DFT results

We ran HSE06//r2SCAN+rVV10 on the reaction HF(g) → HF(surface, split or whole) on hydroxylated anatase TiO2(001) with 4.7 terminal OH/nm² after adsorption of 1.6 HF/nm² (1.28 nm^2 surface supercell) (remark: not checked against measurements; a rebuilt layer, which a real surface needn't reach) and found that its integral reaction energy at this coverage, averaged from zero coverage is -0.95 eV and its mean ΔE_rxn from 0.8 nm⁻² up to this coverage is -0.83 eV.
When the reaction HF(g) → F(surface) + 1/2 H2(g) on initially clean Mo(110) after adsorption of 7.2 F atoms per nm² (0.84 nm^2 surface supercell) is calculated with rev-vdW-DF2//r2SCAN+rVV10 (remark: r2SCAN+rVV10 missed its lab check), the integral reaction energy at this coverage, averaged from zero coverage is -1.37 eV.
When the reaction Cl(g) → Cl(surface) on initially clean Al(110) after adsorption of 6.7 Cl atoms per nm² (0.90 nm^2 surface supercell) is calculated with RPBE//r2SCAN+rVV10 (remark: r2SCAN+rVV10 missed its lab check), the integral reaction energy at this coverage, averaged from zero coverage is -3.30 eV.
We ran RPA@PBEsol//r2SCAN+rVV10 on the reaction Cl(surface) + HF(g) → F(surface) + HCl(g) on F-exchanged Si(100)-(2×1):Cl (one Cl per dimer atom) with 1.7 Cl per nm² converted to F (1.18 nm^2 surface supercell) (remark: r2SCAN+rVV10 missed its lab check on metals) and found that its integral reaction energy at this coverage, averaged from zero coverage is -0.14 eV.
When the reaction HCl(g) → HCl(surface, split or whole) on α-Al2O3(0001) (initially bare) at a coverage of 5.1 HCl/nm² (1.37 nm^2 surface supercell) is calculated with RPBE//r2SCAN+rVV10 (remark: not checked against measurements), the integral reaction energy at this coverage, averaged from zero coverage is -1.59 eV and the mean ΔE_rxn from 2.9 nm⁻² up to this coverage is -1.40 eV.
We ran RPBE//r2SCAN+rVV10 on the reaction OH(surface) + HBr(g) → Br(surface) + H2O(g) on (010) surface of β-Ga2O3, hydroxylated with 5.8 terminal and 5.8 bridging OH groups per nm², following replacement of 8.7 of these groups per nm² with bromine atoms (1.37 nm^2 surface supercell) (remark: not checked against measurements; a rebuilt layer, which a real surface needn't reach) and found that its integral reaction energy at this coverage, averaged from zero coverage is -0.24 eV and its mean ΔE_rxn from 5.8 nm⁻² up to this coverage is -0.04 eV.
We ran rev-vdW-DF2//r2SCAN+rVV10 on the reaction H2O(g) → O(surface) + H2(g) on Cl-terminated Si0.5Ge0.5(100)-(2×1) (one Cl per dimer atom) after adsorption of 0.8 O atoms/nm² (1.23 nm^2 surface supercell) (remark: r2SCAN+rVV10 missed its lab check on metals; a rebuilt layer, which a real surface needn't reach; one random arrangement of the alloy) and found that its integral reaction energy at this coverage, averaged from zero coverage is -1.08 eV.
We ran RPBE//r2SCAN+rVV10 on the reaction O(surface) + 1/2 S2(g) → S(surface) + 1/2 O2(g) on initially pristine wurtzite-phase ZnO (10-10), with 3.0 O per nm² replaced by S (1.34 nm^2 surface supercell) (remark: not checked against measurements) and found that its integral reaction energy at this coverage, averaged from zero coverage is 0.50 eV.